Simulation summary

PBEsol predicts that LiAg5Sb2O8 (P-4) (remark: doubtful: the cell and its end members may not have kept one structure) has an alloy formation enthalpy from the P-43n parent compounds Ag<sub>3</sub>SbO<sub>4</sub> and Li<sub>3</sub>SbO<sub>4</sub> of -0.378 meV/atom.

PET-OMAD-S (machine-learned potential) predicts that inverse perovskite Sr<sub>3</sub>NSb has a volume per atom of 27.0 A^3/atom.

PBEsol predicts that CdP<sub>2</sub> (I4<sub>1</sub>22) has a formation enthalpy of -0.11 eV atom⁻¹.

PBEsol gives K<sub>6</sub>Hg<sub>3</sub>O (C2/m) (under an applied pressure of 2 GPa) a lowest optical-branch frequency at the BZ center (negative for an imaginary mode) of 16.87 cm⁻¹.

PBEsol predicts that Au<sub>2</sub>Ca<sub>2</sub>BiSb (P-4m2) has a volume per atom of 25.9 A^3/atom.

r2SCAN predicts that GeSiC (P3m1) (under an applied pressure of 9 GPa) has a lattice parameter a of 3.270 Å, a length of lattice vector c of 8.553 Å, a density ρ of 4.726 g cm⁻³, a mean nearest-neighbour distance of 1.932 Å, a shortest Ge nearest-neighbour distance of 1.943 Å and a maximum first-shell Ge–neighbour separation r<sub>max</sub> of 1.997 Å.

r2SCAN predicts that NbNi<sub>2</sub>Si<sub>2</sub> (I4/mmm) (remark: without LO-TO splitting) has a highest Γ-point phonon frequency of 550 cm⁻¹.

PBEsol predicts that CaLa2Au (R-3m) has a Debye temperature from elastic constants of 118.0 K.